Calculated properties

Ag8In3 [C2/m] was studied in PET-OMAD-S (machine-learned potential), where its lowest optical phonon frequency at Γ (imaginary shown as negative) equals 44.81 cm⁻¹. Within HSE06 hybrid DFT, the Y3Ag2Si4(0 1 0) surface [C2/m] (t_film = 8.4 Å) (remark: doubtful: it includes the strain energy of another functional's geometry) is found to have a surface energy γ of 1.24 J/m2. MgSc2Pd4Sn [R-3m] was studied in DFT (PBEsol), where its DOS within ~0.2 eV of EF equals 0.396 states/eV per atom, its Voigt–Reuss–Hill shear modulus equals 42.62 GPa, its E_VRH equals 115.1 GPa, its elastic stiffness coefficient c11 equals 202.8 GPa, its elastic stiffness coefficient c12 equals 95.10 GPa and its elastic stiffness coefficient c13 equals 87.26 GPa. the PdAgZn2(1 1 0) surface [P4/mmm] (t_film = 6.0 Å) was studied in DFT (PBEsol), where its average nearest-neighbour interatomic distance equals 2.618 Å, its film thickness measured between the outermost atomic centers equals 4.129 Å and its minimum distance between any two atoms equals 2.559 Å.